Calculated properties

[MACE-MPA-0 (machine-learned potential)] SiSn (R3m): ΔEf = 0.15 eV atom⁻¹